Simulation summary

Formula, Space group, System, Theory, Remark, Result
ZrTiSi4(010) surface, No. 38, slab thickness = 3.6 Å, DFT-LDA, -, D(E) averaged from about 0.2 eV below to about 0.2 eV above EF 0.959 states/eV per atom
TaC, -, "(001) slab, thickness t ≈ 9 Å", DFT-LDA, -, D(E) averaged from about 0.2 eV below to about 0.2 eV above EF 0.320 states/eV per atom
RhCo(11-20) surface, No. 187, slab thickness = 4.0 Å, DFT (PBE), -, D(E) averaged from about 0.2 eV below to about 0.2 eV above EF 1.351 states/eV per atom; electron spin polarization in an energy window around EF -21.19 %; maximum site-projected spin moment 2.048 Bohr magnetons
GdS(110) surface, No. 225, slab thickness = 5.9 Å, DFT (PBEsol), not the ground state; doubtful, D(E) averaged from about 0.2 eV below to about 0.2 eV above EF 1.103 states/eV per atom; electron spin polarization in an energy window around EF -32.02 %
TaNbC2(11-20) surface, No. 187, slab thickness = 6.1 Å, DFT (PBEsol), -, D(E) averaged from about 0.2 eV below to about 0.2 eV above EF 0.448 states/eV per atom
TaSiC2, No. 156, -, DFT (PBE), -, D(E) averaged from about 0.2 eV below to about 0.2 eV above EF 0.494 states/eV per atom; average electron speed at the Fermi level 3.253 10⁵ m/s; polycrystalline shear modulus in the Voigt-Reuss-Hill approximation 100.4 GPa; polycrystalline Young's modulus (Hill) 257.5 GPa; C11 365.5 GPa; C12 115.2 GPa
Zr3CN2, Immm, "(010) surface, 4.6 Å film", optB88-vdW, -, D(E) averaged from about 0.2 eV below to about 0.2 eV above EF 0.422 states/eV per atom
bcc Au, -, -, r2SCAN meta-GGA, doubtful, D(E) averaged from about 0.2 eV below to about 0.2 eV above EF 0.263 states/eV per atom
CuAu-type NiPt(110) surface, -, slab thickness = 3.8 Å, DFT (PBEsol), -, D(E) averaged from about 0.2 eV below to about 0.2 eV above EF 1.583 states/eV per atom; electron spin polarization in an energy window around EF -48.55 %; maximum site-projected spin moment 0.777 Bohr magnetons
osbornite (TiN), -, "(001)-oriented surface, slab thickness = 10.6 Å", DFT (PBE), -, D(E) averaged from about 0.2 eV below to about 0.2 eV above EF 0.440 states/eV per atom
VReSi4, C2/m, -, revPBE, -, D(E) averaged from about 0.2 eV below to about 0.2 eV above EF 0.146 states/eV per atom
tetragonal WSi2(001) surface, No. 139, slab thickness = 15.7 Å, rev-vdW-DF2, -, D(E) averaged from about 0.2 eV below to about 0.2 eV above EF 0.360 states/eV per atom
PtCuAl4(11-20) surface, No. 166, slab thickness = 6.2 Å, optB88-vdW, doubtful, D(E) averaged from about 0.2 eV below to about 0.2 eV above EF 0.415 states/eV per atom
RuCoSi2, No. 4, -, DFT (PBEsol), -, D(E) averaged from about 0.2 eV below to about 0.2 eV above EF 0.567 states/eV per atom; electron spin polarization in an energy window around EF -13.13 %; maximum site-projected spin moment 0.591 Bohr magnetons
GdPd2P2, I4/mmm, "(100) surface, 6.2 Å film", DFT (PBE), doubtful, D(E) averaged from about 0.2 eV below to about 0.2 eV above EF 0.747 states/eV per atom; electron spin polarization in an energy window around EF -28.75 %
1T'-MoTe2, -, "nanosheet, 1L nanosheet", PBE+D3(BJ), -, D(E) averaged from about 0.2 eV below to about 0.2 eV above EF 0.262 states/eV per atom
Co2NiSi6, No. 164, -, DFT (PBEsol), -, D(E) averaged from about 0.2 eV below to about 0.2 eV above EF 0.230 states/eV per atom
AuCu3-type YSn3(111) surface, -, slab thickness = 5.4 Å, r2SCAN meta-GGA, doubtful, D(E) averaged from about 0.2 eV below to about 0.2 eV above EF 0.595 states/eV per atom
fluorite-type NiSi2(111) surface, -, slab thickness = 18.7 Å, DFT (PBE), -, D(E) averaged from about 0.2 eV below to about 0.2 eV above EF 0.309 states/eV per atom
PdNi(11-20) surface, No. 166, slab thickness = 5.4 Å, DFT (PBEsol), -, D(E) averaged from about 0.2 eV below to about 0.2 eV above EF 1.879 states/eV per atom; electron spin polarization in an energy window around EF -84.39 %; maximum site-projected spin moment 0.955 Bohr magnetons
CaCo2As2, I4/mmm, "(101) surface, 11.2 Å film", r2SCAN meta-GGA, -, D(E) averaged from about 0.2 eV below to about 0.2 eV above EF 0.605 states/eV per atom; electron spin polarization in an energy window around EF 0.49 %; maximum site-projected spin moment 1.168 Bohr magnetons
TiMoN2(10-10) surface, No. 164, slab thickness = 4.9 Å, r2SCAN+SOC, -, D(E) averaged from about 0.2 eV below to about 0.2 eV above EF 0.468 states/eV per atom
W2Mo3, C2/m, "(100) surface, 6.5 Å film", r2SCAN meta-GGA, -, D(E) averaged from about 0.2 eV below to about 0.2 eV above EF 0.981 states/eV per atom
NbWCr2N2(110) surface, No. 99, slab thickness = 6.4 Å, DFT (PBE), doubtful, D(E) averaged from about 0.2 eV below to about 0.2 eV above EF 0.730 states/eV per atom